Simulation summary

HSEsol predicts that ZnHg2STe2 (#119) has a calculated band gap of 0.43 eV.
HISS gives the (11-20) surface of MgPb3S4 (R-3m) (8.1 Å film) a calculated E_g (direct) of 2.671 eV.